Calculated properties

rock salt PbTe by vdW-DF-cx → bulk modulus 45 GPa; vs expt.: bulk modulus 41.1 GPa (303 K)
ScTaPd6 (P4/mmm) by PET-OMat-S (machine-learned potential) → bulk modulus 164 GPa
Sr3Zr2SnO9 (P4/mmm) by DFT-PBE → bulk modulus 149 GPa
GaAlSe3 (R3c) by MACE-MPA-0 (machine-learned potential) → bulk modulus 63 GPa